Calculated properties

Mn at the Σ17 (410)[001] symmetric tilt grain boundary in fcc Cu, 1.26 solute atoms/nm² by r2SCAN meta-GGA (remark: this method missed its lab check) -> segregation energy from its most stable site in bulk Cu (negative if bound) (most stable site) -0.58 eV